Zn$_{4}$MgSeTe$_{4}$ (Imm2, #44) / DFT (LDA) / formation energy: -0.5 eV per atom
TiWSiGe$_{3}$ (Cm, #8) / DFT-PBEsol / formation energy: -0.3 eV per atom
Nb$_{3}$Sr$_{2}$NaO$_{10}$ (P4/mmm, #123) / SevenNet-l3i5 (machine-learned potential) / formation energy: -2.7 eV per atom
ZrPt3B (Pm-3m) / MACE-MPA-0 (machine-learned potential) / formation energy: -0.5 eV per atom
V$_{2}$O (P-3m1, #164) / DFT (LDA) / formation energy: -1.4 eV per atom [lab value: V2O (monoclinic): formation enthalpy -458 kJ/mol (298 K)]
CuHg$_{4}$ (I4/mmm, #139) / DFT (LDA) / formation energy: 0.1 eV per atom
AlGaBAs$_{3}$ (C222$_{1}$, #20) / DFT-r2SCAN / formation energy: -0.3 eV per atom
AlAgS$_{2}$ (P6$_{3}$/mmc, #194) / DFT-PBEsol / formation energy: -0.7 eV per atom
Ag2TiSTe2 (Cmc21) / DFT-r2SCAN (remark: doubtful: a reported test of magnetic order or of stability may not show what is said of it) / formation energy: -0.6 eV per atom
ZnMgGe$_{2}$O$_{6}$ (C2/c, #15) / DFT (LDA) (remark: doubtful: it includes the strain energy of another functional's geometry) / formation energy: -2.1 eV per atom
AgRbCsSb (P2$_{1}$/m, #11) / r²SCAN+rVV10 / formation energy: -0.5 eV per atom
Sc$_{2}$TeSe (R-3m, #166) / DFT-r2SCAN / formation energy: -1.6 eV per atom
HgBeS$_{2}$ (Pmn2$_{1}$, #31) / DFT (LDA) / formation energy: -0.7 eV per atom
Ga$_{6}$N$_{2}$P$_{3}$As (P3m1, #156) / DFT-PBEsol / formation energy: -0.2 eV per atom
Bi$_{4}$As$_{2}$S$_{3}$ (P-3m1, #164) / PET-MAD-S 1.6+D3(BJ) (machine-learned potential) / formation energy: -0.2 eV per atom
Pd$_{3}$YMg$_{2}$ (P4/mmm, #123) / optB88-vdW / formation energy: -0.8 eV per atom
RhV$_{4}$ (C2/m, #12) / AM05 (remark: doubtful: it includes the strain energy of another functional's geometry) / formation energy: -0.2 eV per atom
Al$_{3}$ZnSr$_{3}$Si$_{2}$ (P-62m, #189) / DFT-HSE06 (remark: doubtful: it includes the strain energy of another functional's geometry) / formation energy: -0.3 eV per atom
Sc4SnC2Sb (P-6m2) / AM05 (remark: doubtful: it includes the strain energy of another functional's geometry) / formation energy: -0.7 eV per atom
Y3Fe2In (P4/mmm) / DFT (LDA) (remark: doubtful: it includes the strain energy of another functional's geometry) / formation energy: -0.1 eV per atom
InCuSrSe$_{3}$ (P2$_{1}$/m, #11) / WC (remark: doubtful: it includes the strain energy of another functional's geometry) / formation energy: -1.0 eV per atom
WNbSe$_{4}$ (P2/m, #10) / BEEF-vdW / formation energy: -0.5 eV per atom
tetragonal Ni$_{3}$Ta / SevenNet-l3i5 (machine-learned potential) / formation energy: -0.4 eV per atom
B$_{5}$N$_{3}$PAs (Imm2, #44) / DFT-r2SCAN / formation energy: -0.4 eV per atom